DFT results

We ran HSE06 on an N vacancy with added 2 F near the interface of pseudomorphic Al0.25Ga0.75N on GaN(0001) (1.0 Å into the Al0.25Ga0.75N from interface 1, the Ga face, (0001), of GaN against Al0.25Ga0.75N) (remark: one site in one model; shallow levels aren't counted) and found that its sole stable charge state within the GaN band gap is 1 e.
We ran HISS on Mg on Ga's site near the interface of Si3N4 on the polar faces of GaN (3.2 Å into the GaN from interface 1, the Ga face, (0001), of GaN against Si3N4) (remark: one site in one model; shallow levels aren't counted) and found that its sole stable charge state within the GaN band gap is -1 e.
When the F-decorated V_O near the interface between Al₂O₃ and GaN(0001) (2.7 Å from the Ga-face GaN (0001) interface (interface 1) into the amorphous Al₂O₃) is calculated with HSE06 (remark: one site in one model; shallow levels aren't counted), the sole stable charge state within the GaN band gap is 1 e.
When an interface-adjacent H interstitial in the Al₂SiO₅/GaN(0001) heterostructure (a-Al₂SiO₅ on N-face GaN(0001̄), interface 2, 2.8 Å into the a-Al₂SiO₅, 1 O neighbours for q = +1, 1 Al for q = -1) is calculated with r2SCAN (remark: one site in one model; shallow levels aren't counted; its depth differs with its charge), the sole stable charge state within the GaN band gap is 1 e.